Computed values

Calculations on BiTiNbO6 (space group No. 33) with DD-r2SCANH with spin-orbit coupling yield an excess of the least direct gap over the band gap by DD-r2SCANH of 0.05 eV.
Calculations on PrAsTe (space group No. 62) with DD-r2SCANH (remark: 4f levels left out) yield an excess of the least direct gap over the band gap by DD-r2SCANH of 0.02 eV.
With DD-r2SCANH with spin-orbit coupling, we obtain for K2Sb4S7 (space group No. 15) an excess of the least direct gap over the band gap by DD-r2SCANH of 0.22 eV.
Calculations on RbReO4 (space group No. 88) with DD-r2SCANH with spin-orbit coupling yield an excess of the least direct gap over the band gap by DD-r2SCANH of 0.00 eV.
Calculations on AlSiCN (space group Pmc21) with DD-r2SCANH yield an excess of the least direct gap over the band gap by DD-r2SCANH of 0.50 eV.
Calculations on AgMgInTe3 (space group No. 8) with DD-r2SCANH with spin-orbit coupling yield an excess of the least direct gap over the band gap by DD-r2SCANH of 0.00 eV.
Calculations on AlSiS (space group R-3m) with DD-r2SCANH yield an excess of the least direct gap over the band gap by DD-r2SCANH of 0.70 eV.
With DD-r2SCANH with spin-orbit coupling, we obtain for CsLiZnS2 (space group No. 119) an excess of the least direct gap over the band gap by DD-r2SCANH of 0.00 eV.